With PBEsol ΔSCF on r2SCAN+rVV10 geometries, we obtain for an N atom (in C6H20AlN3; bonded to 2 C and Al) of reacted Al(NMe2)3 (turned into C6H20AlN3 (with H2 from the slab, on O)) on non-crystalline SiO2 carrying 4.1 OH per nm² of surface (coverage = 0.69/nm2) (remark: not checked against measurements; one small patch, and a learned potential made the glass; the surface is metastable, as it has a lower form; other products may be lower) a N 1s binding energy shift relative to N bonded to 2 C and Al in gas-phase Al(NMe2)3 of 0.17 eV.